Simulation summary

When ordered Mg₀.₅Zn₀.₅S₀.₇₅Se₀.₂₅ in P3m1, No. 156 is calculated with r2SCAN, the electron effective mass m* is 0.22 m_e.
When BiAsSe2Te in R3m is calculated with PBEsol, the electron effective mass m* is 0.11 m_e.